Simulation summary

AlHfNbO6 [P4_2nm, tetragonal], neutral Nb antisite on the Hf site (Nb_Hf), pure-element reservoirs, 36-atom supercell by PET-OMat-S (machine-learned potential) => formation energy 2.87 eV
Ni2GeO4 [Fd-3m], Sb substituting for Ni, 1 in 8 by PBEsol+U (remark: doubtful: the moment doesn't fit the electron count, so bands are partly filled on this k-mesh) => net spin moment of the cell 13.34 μB, largest spin moment on one atom 1.722 μB